Q: What does DFT (PBE) give for cubic La3Sn(100) (space group Pm-3m)?
A: The γ_surf is 0.78 J/m².

Task: estimate the DFT (PBE) result for the (0001) surface of CsLuTh3As5 (space group R3m) (another cut).
Answer: γ_surf 0.61 J/m²

Q: What does r2SCAN+rVV10 give for BaIn2Te4 (space group Cccm)?
A: The magnetic moment is 0.00 Bohr magnetons per atom.

Task: estimate the an optimally tuned hybrid (PBE-based) result for orthorhombic LiO2Y (space group Pnma).
Answer: tuned SR EXX fraction 29.1 % and quadratic spread of the Wannier function used to tune the functional 1.13 Å²